Calculated properties

Formula	Case	Functional	Remark	ΔE_removal at the most favorable site found, with any ligands drawn from the surface [eV]
F-adsorbed InP(110) (θ = 10.9 F/nm², initially adsorbate-free surface)	removal of one surface atom as In(g), periodic surface cell, 1.47 nm² in area	r2SCAN+rVV10	not checked against measurements; a rebuilt layer, which a real surface needn't reach; an upper bound	5.19
O adsorbed on clean Al(100), coverage 6.3 nm⁻²	removal of one surface atom as AlO(g), periodic surface cell, 1.27 nm² in area	rev-vdW-DF2//r2SCAN+rVV10	not checked against measurements; a rebuilt layer, which a real surface needn't reach; an upper bound	6.19
initially bare Si(100), with buckled dimers (p(2×2)), after adsorbing 3.4 HCl per nm²	removal of one surface atom as SiCl(g), 1.18 nm² cell	rev-vdW-DF2//r2SCAN+rVV10	not checked against measurements; an upper bound	5.83
hydroxylated (0001) surface of wurtzite ZnO, bearing 5.6 bridging OH per nm², after uptake of 5.5 HCl per nm²	removal of one surface atom as H2O(g), periodic surface cell, 1.08 nm² in area	RPBE//r2SCAN+rVV10	not checked against measurements; a rebuilt layer, which a real surface needn't reach; an upper bound; the polar slab has an unscreened field	0.38
initially adsorbate-free monoclinic ZrO2(-111) after uptake of 6.8 HF per nm²	removal of one surface atom as H2O(g), periodic surface cell, 1.33 nm² in area	r2SCAN+rVV10	not checked against measurements; a rebuilt layer, which a real surface needn't reach; an upper bound	1.49
rearranged form of fluorinated β-Ga2O3(010), with terminal F and bridging F, after adsorbing 1.5 HF per nm²	removal of one surface atom as GaF3(g), 1.37 nm² cell	r2SCAN+rVV10	not checked against measurements; a rebuilt layer, which a real surface needn't reach; an upper bound	4.31
initially bare Cu(100), after adsorbing 3.9 Br per nm²	removal of one surface atom as CuBr(g), 1.01 nm² cell	r2SCAN+rVV10	not checked against measurements; an upper bound	4.71
S adsorbed on clean Mo(110), coverage 7.2 nm⁻²	removal of one surface atom as Mo(g), periodic surface cell, 0.84 nm² in area	r2SCAN+rVV10	not checked against measurements; an upper bound	7.11
monolayer MoS2, after replacing 2.9 S per nm² by O	removal of one surface atom as MoO3(g), 1.40 nm² cell	RPBE//r2SCAN+rVV10	not checked against measurements; an upper bound	9.63
initially clean Ge(100)-p(2×2) with buckled dimers after adsorption of 3.1 HCl molecules per nm²	removal of one surface atom as GeCl2(g), periodic surface cell, 1.28 nm² in area	RPBE//r2SCAN+rVV10	not checked against measurements; an upper bound	2.96
fluorinated α-Al2O3(0001), with 15.3 bridging F per nm², after adsorbing 1.5 HF per nm²	removal of one surface atom as H2O(g), 1.37 nm² cell	r2SCAN+rVV10	not checked against measurements; a rebuilt layer, which a real surface needn't reach; an upper bound	0.98
initially bare W(110), after adsorbing 14.2 H per nm²	removal of one surface atom as W(g), 0.85 nm² cell	RPBE//r2SCAN+rVV10	not checked against measurements; an upper bound	8.79
originally bare TiN(100) in which 8.4 N per nm² were replaced by 3 F apiece	removal of one surface atom as TiF(g), periodic surface cell, 0.71 nm² in area	rev-vdW-DF2//r2SCAN+rVV10	not checked against measurements; a rebuilt layer, which a real surface needn't reach; an upper bound	4.69
initially bare Pt(111), after adsorbing 7.5 Br per nm²	removal of one surface atom as PtBr2(g), 0.80 nm² cell	r2SCAN+rVV10	not checked against measurements; a rebuilt layer, which a real surface needn't reach; an upper bound	3.66
α-quartz SiO2(0001) with 9.7 geminal silanols per nm², after adsorbing 0.7 HCl per nm²	removal of one surface atom as H2O(g), 1.44 nm² cell	rev-vdW-DF2//r2SCAN+rVV10	not checked against measurements; an upper bound	0.84
initially bare amorphous HfO2 surface at an adsorbed HCl coverage of 5.0 nm⁻²	removal of one surface atom as H2O(g), periodic surface cell, 1.20 nm² in area	HSE06//r2SCAN+rVV10	not checked against measurements; a rebuilt layer, which a real surface needn't reach; an upper bound; one patch of a glass that a learned potential made	1.38
Si0.5Ge0.5(100)-(2×1), with one H on each dimer atom, after replacing 6.5 H per nm² by Cl	removal of one surface atom as GeCl(g), 1.23 nm² cell	HSE06//r2SCAN+rVV10	not checked against measurements; an upper bound; one random arrangement of the alloy	4.81
initially clean rutile TiO2(110) with 5.2 adsorbed HCl molecules per nm²	removal of one surface atom as TiCl4(g), periodic surface cell, 1.15 nm² in area	r2SCAN+rVV10	not checked against measurements; a rebuilt layer, which a real surface needn't reach; an upper bound; sensitive to the slab's thickness	4.18
Ru(0001) with O preadsorbed in 25% of the hcp hollows (2×2) after an uptake of 15.9 × 10¹⁴ F atoms/cm²	removal of one surface atom as RuOF4(g), periodic surface cell, 1.01 nm² in area	rev-vdW-DF2//r2SCAN+rVV10	not checked against measurements; a rebuilt layer, which a real surface needn't reach; an upper bound	2.37
AlN(10-10), with one OH on each top Al and one H on each top N, after adsorbing 6.5 HCl per nm²	removal of one surface atom as AlCl3(g), periodic surface cell, 0.93 nm² in area	RPBE//r2SCAN+rVV10	not checked against measurements; a rebuilt layer, which a real surface needn't reach; an upper bound; the starting surface has a lower form	3.98
GaN(0001) (initially 0.75 ML OH + 0.25 ML H2O filling the Ga top sites) with 8.6 F atoms per nm² in place of OH	removal of one surface atom as GaF3(g), periodic surface cell, 1.05 nm² in area	rev-vdW-DF2//r2SCAN+rVV10	not checked against measurements; an upper bound; the polar slab has an unscreened field; the starting surface has a lower form	5.72